Sc2SiO4(CO3) (space group P-1, triclinic)
functional: r2SCAN
elastic modulus c44: 65.4 GPa
elastic modulus c55: 66.4 GPa
elastic modulus c66: 77.3 GPa
elastic modulus c14: 0.0 GPa
elastic modulus c15: -1.9 GPa
elastic modulus c16: 1.7 GPa